First-principles data

| Compound | Symmetry | Method | Heat of formation [eV atom⁻¹] |
|---|---|---|---|
| In2GaP3 | Cc | DFT (LDA) | -0.27 |